Calculated properties

an independent-particle absorption spectrum (r²SCAN+rVV10, shifted to HSE06's gap) run on HgRb2Cl4 in P4/mmm finished: refractive-index anisotropy at 589 nm = 0.177, refractive index n (λ = 589 nm) = 1.72, calculated optical absorption edge minus bandgap = 1.32 eV
Boltzmann equation in PET-MAD, on a structure that the potential relaxed and DFT didn't run on LaOI in P4/nmm, temperature: 300 finished: mean lattice thermal conductivity κ_L at 300 K (BTE, machine learning potential) = 3.90 W m⁻¹ K⁻¹, largest eigenvalue of the κ_l tensor at 300 K (MLIP + BTE) = 5.52 W m⁻¹ K⁻¹, lowest principal lattice thermal conductivity (LTC) at 300 K from a phonon BTE calculation with a machine learning potential (MLP) = 0.65 W m⁻¹ K⁻¹, max/min LTC anisotropy at 300 K (MLIP-BTE) = 8.47, direction-averaged LTC in the isotopically pure limit at 300 K (MLP-based phonon BTE) = 3.90 W m⁻¹ K⁻¹, phonon ⟨Γ/ω⟩ at 300 K (MLIP, BTE) = 1.9 %
DFT (r2SCAN) run on CsVWO6 in P41 finished: low-frequency dielectric constant = 66
DFT (r2SCAN) run on CdCaK2P2 in Ibam finished: total magnetic moment per atom = 0.0 μ_B/atom
PBEsol with the coupling to phonons run on SnCd3Rh4 in Im-3m finished: electronic specific heat coefficient γ = 8.48 mJ/(mol K²)
r²SCAN+D4 run on GaGe3Te in R-3m finished: volume per atom = 26 A^3/atom
r²SCAN+rVV10 run on AgYS2 in P-3m1 finished: total magnetic moment per atom = 0.0 μ_B/atom
DFT (r2SCAN) run on K2Pd3Se4 in Fddd finished: total magnetic moment per atom = 0.0 μ_B/atom
r²SCAN+rVV10 run on Sr3As8P6 in P21/c finished: volume per atom = 25 A^3/atom
hybrid DFT (HSE06) run on WS3 in P21/m finished: calculated energy band gap = 0.0 eV
r²SCAN+rVV10 run on ZrCdO3 in R3c finished: calculated density = 6.49 g/cm3, E_compound − E_competing phases = 45 meV atom⁻¹, cohesive energy per atom = 5.93 eV atom⁻¹
scattering in proportion to the density of states in r²SCAN with spin-orbit coupling run on ZrCuKTe3 in Cmcm, temperature: 300 finished: undoped Seebeck coefficient at 300 K (scattering rate proportional to the DOS) = 52 μV/K
DFT (r2SCAN) run on CaRu2Ge2 in I4/mmm finished: volume per atom = 18 A^3/atom
r²SCAN+rVV10 run on Be3Li2K2F10 in Fdd2 finished: calculated density = 2.43 g/cm3, E_compound − E_competing phases = 10 meV atom⁻¹, cohesive energy per atom = 4.89 eV atom⁻¹
r²SCAN, of the electrons alone run on GaBiO3 in Pc finished: index of refraction (n) = 2.072, double refraction = 0.126
G0W0 from r²SCAN (with r²SCAN's spin-orbit coupling added) run on CsTl3Te2O6 in P21 finished: calculated E_g^dir (G0W0+SOC) = 4.16 eV, calculated E_g,dir − E_g (G0W0+SOC) = 0.00 eV